Computed values

When cubic ZnCu4Sc in F-43m, #216 is calculated with r2SCAN, the crystal density is 7.47 g/cm³, the formation energy with respect to competing phases is -8 meV/atom, the cohesive energy (E_coh) is 3.74 eV per atom and the total DOS at the Fermi energy is 0.47 per eV per atom.
We ran r2SCAN+U on orthorhombic VMgO3 in Cmcm, #63 and found that its crystal density is 2.95 g/cm³ and its formation energy with respect to competing phases is -1 meV/atom.
We ran r2SCAN+rVV10 on orthorhombic AgS2 in Pnnm, #58 and found that its crystal density is 4.81 g/cm³, its formation energy with respect to competing phases is 5 meV/atom, its cohesive energy (E_coh) is 3.19 eV per atom and its total DOS at the Fermi energy is 0.41 per eV per atom.
When triclinic Ti17Hf5Bi2O48 in P1, #1 is calculated with HSE06, the crystal density is 6.11 g/cm³ and the formation energy with respect to competing phases is 65 meV/atom.
We ran r2SCAN+U+rVV10 on rhombohedral TlNi2GeO7As in R-3, #148 and found that its crystal density is 6.43 g/cm³ and its formation energy with respect to competing phases is 23 meV/atom.
When trigonal Sn2Ti4C3 in P-3m1, #164 is calculated with r2SCAN, the crystal density is 6.24 g/cm³, the cohesive energy (E_coh) is 6.08 eV per atom and the total DOS at the Fermi energy is 0.279 per eV per atom.
We ran r2SCAN+rVV10 on SrFe2OS2 in Pmmn and found that its crystal density is 4.20 g/cm³, its formation energy with respect to competing phases is -2 meV/atom and its cohesive energy (E_coh) is 4.95 eV per atom.
We ran r2SCAN+rVV10 on tetragonal Zn17MgP4Se4S8 in P-42m, #111 and found that its crystal density is 4.54 g/cm³ and its cohesive energy (E_coh) is 3.08 eV per atom.
When KSc3O5 in P21/m is calculated with r2SCAN+rVV10, the crystal density is 3.45 g/cm³ and the cohesive energy (E_coh) is 6.59 eV per atom.
When orthorhombic AlBiO3 in Pcca, #54 is calculated with r2SCAN, the crystal density is 7.07 g/cm³ and the cohesive energy (E_coh) is 5.15 eV per atom. Measurements on AlBiO3 (perovskite, R3c) find a density of 8.201 g/cm³ (from unit-cell volume).
We ran r2SCAN+rVV10 on Ga2Al2GeSb2Te in C2 and found that its crystal density is 4.79 g/cm³, its formation energy with respect to competing phases is 13 meV/atom and its cohesive energy (E_coh) is 3.44 eV per atom.
When trigonal Gd6O(CO3)6(OH)4 in P3, #143 is calculated with r2SCAN, the crystal density is 5.62 g/cm³, the formation energy with respect to competing phases is 36 meV/atom and the cohesive energy (E_coh) is 6.07 eV per atom.